Computed values

formula  space group  case  functional  result
Zr2NSe  No. 123  -  PBEsol  D(E) averaged from about 0.2 eV below to about 0.2 eV above EF 0.607 states/eV per atom; average Fermi velocity 7.114 10⁵ m/s
Hf3Se2Te4  P3m1  on the lattice of Ti3Se2Te4  PBE  D(E) averaged from about 0.2 eV below to about 0.2 eV above EF 0.322 states/eV per atom